Computed values

Formula  System  Theory  Remark  Initial-state O 1s core-level binding energy shift relative to the O average in the defect-free film [eV]  Defect-induced initial-state shift in the O 1s binding energy of the same atom [eV]
InGaZnO<sub>4</sub> with an amorphous structure  O atom (bonded to 1 Ga and 3 Zn; 3.75 Å from the defect) at an O vacancy holding one H (charge -1; as H on metal; the missing O was bonded to 1 In and 3 Zn; nearest metals In at 1.4 Å, Zn at 2.2 Å, Zn at 2.4 Å, Zn at 3.0 Å and In at 3.2 Å)  r2SCAN  not checked against measurements; a learned potential made the glass; metals trap two of the electrons, and in HSE06 such forms are almost never as stable as charge +1; includes a lasting rearrangement of the glass; without the cell's charged background, about 0.2 eV higher per unit of positive charge; with the core hole its sign may differ  0.48  0.03